Calculated properties

At the r²SCAN+D4 level, a (110) slab of In2SbTe (space group P4/mmm) (12.2 Å film) shows a work function of 4.44 eV.
According to GGA-PBEsol, a (001) slab of Cu5Ag2 (space group I4/mmm) (11.9 Å film) has a work function of 4.44 eV.
According to GGA-PBEsol, a (101) slab of Sn3La6O2 (space group I4/mmm) (9.5 Å film) has a work function of 2.20 eV.
According to r²SCAN, a (11-20) slab of CuNbSe2 (space group P63mc) (5.3 Å film) has a work function of 4.73 eV.
According to mBEEF, a (110) slab of GaCoMo (space group F-43m) (9.8 Å film) has a work function of 4.49 eV.
According to HISS, a (010) slab of Al2Sr3Ge2 (space group Immm) (9.6 Å film) has a work function of 3.24 eV.
According to r²SCAN+D3(BJ), the (100) surface of Y2CuSe (space group Cmcm) (7.7 Å film) has a work function of 2.83 eV.
According to GGA-PBEsol, the (10-10) surface of Y2SiSe (space group R-3m) (3.5 Å film) has a work function of 4.14 eV.
At the GGA-PBEsol level, Sb substituting for S (site 1 of 2) in a sheet of Zr3S5Te (1 in 20) shows a work function of 5.64 eV.
At the LDA level, a (001) film of AlPd2 (about 15 Å thick) shows a work function of 5.15 eV.
At the HISS level, the (100) surface of PbSnSe2 (space group Cmmm) (10.6 Å film) (remark: doubtful) shows a work function of 4.36 eV.
According to GGA-PBEsol, a (010) slab of Ni3K2S4 (space group Fddd) (5.0 Å film) has a work function of 3.57 eV.
According to r²SCAN, a (001) slab of ZnCu4Ni4 (space group I4/mmm) (5.3 Å film) has a work function of 4.93 eV.
According to GGA-PBEsol, a (10-10) slab of Sn6CuAu3Pd2 (space group P-3m1) (3.6 Å film) has a work function of 4.44 eV.
According to LDA, a (001) film of AgPt5Mg6 (about 14 Å thick ({101} on the underlying tetragonal axes), with In for the outermost Mg) has a work function of 4.72 eV.
According to GGA-PBEsol, a (001) slab of Ni4GdAs2 (space group P42/mnm) (9.3 Å film) has a work function of 4.22 eV.
At the GGA-PBEsol level, a (10-10) slab of Ni2Pd (space group P-3m1) (9.0 Å film) shows a work function of 4.97 eV.
At the r²SCAN level, a (10-11) slab of Zn6Cu6Mg (space group P6/mmm) (3.8 Å film) shows a work function of 4.21 eV.
According to MGGAC, the (110) surface of D03 Ta3W (space group Fm-3m) (6.9 Å film) has a work function of 4.99 eV.
At the AM05 level, a (110) slab of Hf6N5 (space group C2/m) (13.7 Å film) shows a work function of 2.87 eV.
According to GGA-PBEsol, a (100) film of GaNi4Pt4 (about 8 Å thick (on the ordered crystal's own axes)) has a work function of 4.94 eV.
According to GGA-PBEsol, a (110) slab of Rh3TaTi2 (space group P4/mmm) (8.2 Å film) has a work function of 4.30 eV.
According to GGA-PBEsol, a (111) slab of In2Mg6N (space group Fm-3m) (10.2 Å film) has a work function of 3.80 eV.
According to HSE, a (110) slab of Co3Ti2Y (space group P4/mmm) (8.4 Å film) has a work function of 3.77 eV.
According to HSE, the (010) surface of ScMo5 (space group Cmmm) (9.6 Å film) has a work function of 3.83 eV.
At the HSE level, a (100) slab of Zn3Ni4Ge (space group I4/mmm) (7.7 Å film) shows a work function of 4.49 eV.
At the r²SCAN+D3(BJ)-ATM level, O substituting for F (site 3 of 6) in a sheet of Nb2AgF12 (1 in 24) (remark: doubtful) shows a work function of 8.45 eV.
According to HSE, a (100) slab of IrV9 (space group C2/m) (12.0 Å film) has a work function of 3.78 eV.
At the HSE level, a (001) slab of Ga2La5 (space group C2/c) (8.7 Å film) (remark: doubtful: the cells may differ in a second way, such as a distortion that only some of them made, so their differences needn't come from the stated change) shows a work function of 2.75 eV.
According to r²SCAN, a (110) slab of ordered Mg0.5Zn0.5Sc (space group P4mm) (11.1 Å film) has a work function of 3.36 eV.
According to r²SCAN+SOC, a (110) slab of Ag3Zr2 (space group I4/mmm) (7.1 Å film) has a work function of 3.96 eV.
According to GAM, a (110) slab of GaBa5 (space group P4/mmm) (11.7 Å film) has a work function of 2.44 eV.